DFT results

GaAlP$_2$ (C2), In dopant on an Al site (site 2 of 3), 1 in 9 by r²SCAN -> substitution energy 0.9 eV